a-In–Ga–Zn–O with cation ratio In:Ga:Zn = 10:1:1, In atom (bonded to 5 O; 3.25 Å from the defect) at an O vacancy holding one H (charge -1; as H on metal; the missing O was bonded to 3 In and 1 Zn; nearest metals In at 2.1 Å, In at 2.1 Å, Zn at 2.2 Å, In at 2.6 Å and Zn at 3.7 Å) / r2SCAN (remark: not checked against measurements; a learned potential made the glass; it may ionize in a larger cell; metals trap two of the electrons, and in HSE06 such forms are almost never as stable as charge +1; without the cell's charged background, about 0.2 eV higher per unit of positive charge; with the core hole its sign may differ) / initial-state In 1s binding-energy shift (relative to its element's mean in the defect-free film): 0.20 eV / initial-state In 1s binding-energy shift (relative to the same atom without the defect): 0.27 eV
monoclinic ZrO2 in P21/c, Tc on Zr's site, charge -3, spin 1, about C1 symmetry, nucleus: O with 3 Zr at 2.06 to 2.16 Å, 2.96 Å from the atom with the most spin / HSE06 (remark: this charge is never the stable one; the ground state is unsure) / net p spin on the atom (in its PAW sphere): 0.017 electrons
NO coadsorbed with EtCp on Ir(111) (EtCp preadsorbed at 1.9 nm⁻²), supercell area of 1.61 nm² / optB88-vdW//rev-vdW-DF2 (remark: the same calculation in rev-vdW-DF2 missed its lab check on clean surfaces; the layer rearranges into a lower form than its reference) / adsorption energy (negative if bound): -2.25 eV
AlP (F-43m) with 6.25% of the Al atoms replaced by Zn (1.5×10²¹ cm⁻³), neutral dopants in a periodic supercell, undoped r2SCAN lattice parameters, without SOC / HSE06 on r2SCAN geometries (remark: not checked against measurements) / number of free holes per dopant: 1 / calculated band gap of the undoped host: 2.284 eV
an extra Al atom in amorphous Y2Si2O7, charge +3, mean over cells / DD-PBE0 on r2SCAN geometries (remark: not checked against measurements; a learned potential made the glass; a lower path may be missing) / barrier to migrate 10 Å from its lowest site: 3.44 eV
sapphire (aluminum(III) oxide), complex formed by Ge at the Al position and Si at the Al position, charge -1, spin 1/2, about C3 symmetry, nucleus: O with 1 Si at 1.77 Å and 2 Al at 1.81 to 1.84 Å, 2.77 Å from the atom with the most spin, mean of 3 alike / HSE06 (remark: this charge is never the stable one) / net p spin on the atom (in its PAW sphere): 0.017 electrons
V_P-H complex near the interface of coherently strained In₀.₅Ga₀.₅As on InP(001), 2.3 Å from interface 1 on the InP side / TASK (remark: one site in one model; shallow levels aren't counted) / stable charge with the Fermi level at the VBM of In0.5Ga0.5As: 2 e / stable charge with the Fermi level at the CBM of In0.5Ga0.5As: 0.00 e
amorphous In-Ga-Zn oxide (In:Ga:Zn = 1:2:1), Ga atom (bonded to 4 O; 3.21 Å from the defect) at interstitial H (charge -1; as H on metal; nearest metals Ga at 1.5 Å, Zn at 2.3 Å, Ga at 3.1 Å, Ga at 3.2 Å and Ga at 3.2 Å) / r2SCAN (remark: not checked against measurements; a learned potential made the glass; usually not the lowest form at this charge; without the cell's charged background, about 0.2 eV higher per unit of positive charge; with the core hole its sign may differ) / initial-state Ga 1s binding-energy shift (relative to its element's mean in the defect-free film): -0.05 eV / initial-state Ga 1s binding-energy shift (relative to the same atom without the defect): 0.49 eV
amorphous In-Ga oxide (In:Ga = 1:2), O atom (bonded to 2 Ga; to 1 In and 2 Ga without the defect; 1.43 Å from the defect) at an O vacancy (charge +2; the missing O was bonded to 1 In and 2 Ga; nearest metals In at 2.4 Å, Ga at 2.5 Å, Ga at 2.6 Å, Ga at 2.8 Å and Ga at 3.2 Å) / r2SCAN (remark: such values missed their lab check; a learned potential made the glass; includes a lasting rearrangement of the glass) / quadrupole coupling C_Q of ¹⁷O: -6.13 MHz / field-gradient asymmetry η: 0.54
the reaction CHNH* → HCN* + H* on Pt(111) / optB88-vdW//rev-vdW-DF2 (remark: not checked against measurements) / reaction energy (each species adsorbed separately): 0.54 eV
zinc cluster containing 5 atoms, supported on rhodium(111), most stable cluster geometry obtained, surface reaction not included / RPBE (remark: the same calculation in r2SCAN+rVV10 missed its lab check; a larger cell may hold a lower, longer shape) / binding energy per atom against isolated adatoms (positive if bound): 0.07 eV / energy to detach one atom as an isolated adatom: 0.15 eV / energy per atom relative to the bulk metal: -0.57 eV / binding energy per atom against free atoms (positive if bound): 1.31 eV / energy to split into adsorbed clusters of 3 and 2 atoms: 0.19 eV
Si adatom on Cu(110), silicon coverage of 1.8 nm⁻², most stable position / RPBE on rescaled rev-vdW-DF2 geometries (remark: the same calculation in rev-vdW-DF2 missed its lab check on pure metals) / adsorption energy (Si taken from solid Si, negative if exothermic): -0.17 eV
gaseous Ti(NHMe)(NMe2)3, name: tris(dimethylamido)(methylamido)titanium / ωB97M-V without VV10//ωB97X-D3(BJ) / dipole moment: 0.48 D
dissociation of adsorbed MoO₂Br₂ into adsorbed MoOBr₂ and O on H-precovered Mo(321) (10.8 H atoms per nm²), supercell area of 1.11 nm² / optB88-vdW//rev-vdW-DF2 (remark: the same calculation in rev-vdW-DF2 missed its lab check on clean surfaces' barriers; further bonds break past the saddle) / energy of the transition state relative to the gas-phase reactant: -4.29 eV / energy of the transition state less that on the clean surface, both relative to the gas: 1.87 eV
niobium nitride Nb₄N₃ in I4/mmm, Re diffusing interstitially / PBEsol on r2SCAN geometries (remark: not checked against measurements; a lower path may be missing) / migration barrier (within the (001) plane): 2.63 eV / migration barrier (in all three dimensions): 3.15 eV / solution energy at the highest saddle (against bulk Re): 9.88 eV
gaseous ICl2, name: iodine dichloride / G0W0@ωB97X-D3(BJ)//ωB97X-D3(BJ) (remark: not checked against measurements) / binding energy of occupied level 7 (counted from the highest, with levels of like energy grouped): 12.7 eV / binding energy of occupied level 8 (counted from the highest, with levels of like energy grouped): 13.1 eV / binding energy of occupied level 9 (counted from the highest, with levels of like energy grouped): 13.7 eV / binding energy of occupied level 10 (counted from the highest, with levels of like energy grouped): 14.8 eV / binding energy of occupied level 11 (counted from the highest, with levels of like energy grouped): 15.2 eV / binding energy of occupied level 12 (counted from the highest, with levels of like energy grouped): 21.7 eV
tantalum monophosphide in I4₁md, cleavage on the (100) plane, NbAs-type structure, a cut that shares one atomic plane's atoms between the two sides, with P outermost on one side and Ta and P on the other / r2SCAN+rVV10 on r2SCAN geometries (remark: not checked against measurements; r2SCAN probably overstates the clean faces' magnetism) / rigid work of separation (both faces together, unrelaxed): 6.92 J/m² / peak traction (in rigid separation, estimated at r2SCAN's peak opening): 43.9 GPa
amorphous SiO₂ with a free OH coverage of 1.4 per nm², ligand transfer O* + POCl3 → O-POCl2* + Cl*, which hands Cl to a top Si atom (originally bonded to 4 O), 1.45 nm² supercell / ωB97M-V//r2SCAN+rVV10 with a CCSD(T) cluster correction (remark: not checked against measurements; one patch of a glass that a learned potential made; the site is in a strained three-membered ring; the surface is metastable, as it has a lower form) / adsorption energy before reaction (negative if bound): -0.90 eV / reaction energy (from the separated reactants to the product): -2.06 eV
reactant complex of the gas-phase abstraction Ru(cymene)(chd) + CH3 → Ru(cyclo[CH2CHCHCHCHCH])(cymene) + CH4, doublet; chd: 1,3-cyclohexadiene, cymene: p-cymene / PW6B95-D3(BJ)//ωB97X-D3(BJ) (remark: not checked against measurements) / enthalpy at 298 K relative to the separated reactants: -5.4 kJ/mol
transition state of the gas-phase silylation Ni(acac)2 + SiH2Cl2 → Ni(SiHCl2)(acac) + Hacac, triplet path; Hacac: acetylacetone (enol), acac: acetylacetonate / ωB97X-D3(BJ) / Ni-O distance (breaking bond): 1.98 Å / Ni-O Mayer bond order (breaking bond): 0.72 / H-Si distance (breaking bond): 1.86 Å / H-Si Mayer bond order (breaking bond): 0.36 / Ni-Si distance (forming bond): 2.49 Å / Ni-Si Mayer bond order (forming bond): 0.55
gaseous Cu(nacnac)(OH2), name: aqua(N,N'-dimethyl-2,4-pentanediiminato)copper / r2SCAN-D4//ωB97X-D3(BJ) (remark: not checked against measurements; the ion is at best metastable; a dipole-bound anion wouldn't show in this basis) / adiabatic electron affinity (the anion is in loosely held pieces): 0.10 eV
amorphous In-Zn oxide (In:Zn = 5:1), In atom (bonded to 5 O at 2.07 to 2.33 Å), defect-free, quenched sample 7 / r2SCAN (remark: such values missed their lab check, which had only other elements; a learned potential made the glass) / quadrupole coupling C_Q of ¹¹⁵In: 163 MHz / field-gradient asymmetry η: 0.36
gas-phase protolysis Co(EtCp)2 + HI → Co(EtCp)I + EtCpH, EtCpH: 1-ethylcyclopentadiene / ωB97M-V//ωB97X-D3(BJ) (remark: this method missed its lab check on activation energies) / activation enthalpy at 298 K (from separated reactants, quartet path): 63.4 kJ/mol
CH₃CH₂OH* dissociating to CH₂CH₂OH* + H* on Ru(0001) at 3.1 Me-amd/nm², 1.59 nm² cell, Me-amd: N,N'-dimethylacetamidinate / optB88-vdW//rev-vdW-DF2 (remark: the same calculation in rev-vdW-DF2 missed its lab check on clean surfaces' barriers) / activation barrier from the adsorbed reactant: 1.19 eV / reverse activation barrier from the separately adsorbed products: 0.55 eV / energy of the transition state relative to the gas-phase reactant: 0.66 eV
gas-phase product complex Ta(N(CH₃)₂)Br₄·Al(N(CH₃)₂)2Br from the ligand exchange TaBr₅ + Al(N(CH₃)₂)3, spin-zero state / PW6B95-D3(BJ)//ωB97X-D3(BJ) (remark: not checked against measurements) / enthalpy at 298 K relative to the separated reactants: -215.1 kJ/mol
a-In–Ga–Zn–O with cation ratio In:Ga:Zn = 3:1:2, O atom (neighbours Ga at 1.94 Å (which has 4 O), In at 2.22 Å (5 O), In at 2.22 Å (5 O), In at 2.30 Å (6 O); 1.67 Å from the defect) at an O vacancy (charge +2; the missing O was bonded to 2 In, 1 Ga and 1 Zn; nearest metals In at 2.0 Å, Ga at 2.1 Å, In at 2.6 Å, Zn at 2.8 Å and Zn at 3.2 Å), spectral broadening 1 eV, measured ZnO peak used as the energy calibration standard / LAK with a full core hole on r2SCAN geometries (remark: such values missed their lab check; a learned potential made the glass; includes a lasting rearrangement of the glass) / onset of the O K-edge absorption (where the cross-section reaches 0.25 Mb): 532.08 eV / centroid of the O K-edge absorption (over 528 to 548 eV): 537.94 eV / peak energy of the O K-edge absorption (1st of 2 peaks): 533.6 eV / peak energy of the O K-edge absorption (2nd of 2 peaks): 539.7 eV
reaction Sc(Me-amd)3(g) + SiH4(g) → ScSi(s) + 3 C2H2(g) + 6 HCN(g) + 19/2 H2(g), Me-amd: N,N'-dimethylacetamidinate / ωB97M(2) with measured sublimation enthalpies and rev-vdW-DF2's formation energy of the solid (remark: the same calculation in ωB97M-V missed its lab check) / reaction enthalpy at 298 K: 17.53 eV
gas-phase conversion of NbH₂F₃ to NbH₃F₂ via protonolysis by H₂ with release of HF / ωB97X-D3(BJ) / Nb-H distance (new bond in the first product): 1.71 Å / Nb-H Mayer bond order (new bond in the first product): 0.95 / Hirshfeld charge on the Nb in the first product: 0.81 e / H-F distance (new bond in the second product): 0.93 Å / H-F Mayer bond order (new bond in the second product): 0.97
fluorine interstitial in low-density a-InGaZnO₄ with a density of 5.53 g cm⁻³, mean value over the sites / DD-PBE0 + transition-state theory with r2SCAN prefactors (remark: a learned potential made the glass; not checked against measurements; a lower hop is often missed; one hop doesn't show how mobile it is) / log10 of the lowest-barrier hop's rate per second (charge -1, F moves to another place, at 100 °C): -2.2 / log10 of the lowest-barrier hop's rate per second (charge -1, F moves to another place, at 250 °C): 2.1 / log10 of the lowest-barrier hop's rate per second (charge -1, F moves to another place, at 400 °C): 4.5
a-In–Ga–Zn–O with cation ratio In:Ga:Zn = 3:2:1, In atom (bonded to 5 O at 2.06 to 2.46 Å), undefected host, quenched structure no. 8 / HSE06 on r2SCAN geometries (remark: such values missed their lab check, which had only other elements; a learned potential made the glass) / quadrupole coupling C_Q of ¹¹⁵In: -313 MHz
Ti2AlC in P63/mmc, V migration by the interstitial mechanism / PBEsol on r2SCAN geometries (remark: not checked against measurements) / migration barrier (within the (001) plane): 0.43 eV / upper bound on the migration barrier (in all three dimensions): 4.82 eV / solution energy at the highest saddle (against bulk V): 2.72 eV
elementary step SiHCl₃* → SiHCl₂* + Cl* on the Rh-precovered (20.2 per nm²) Si-terminated RhSi(011) surface of MnP type, axes b < a < c, supercell area of 1.58 nm² / harmonic transition-state theory on rev-vdW-DF2 (remark: this method missed its lab check on clean surfaces' barriers; an adsorbed state may be short-lived; it may split as it lands; the saddle is mainly another motion than the bond's breaking) / log10 of the forward rate constant in s⁻¹ (200 °C): 11.3 / log10 of the forward rate constant in s⁻¹ (300 °C): 11.5 / log10 of the forward rate constant in s⁻¹ (400 °C): 11.7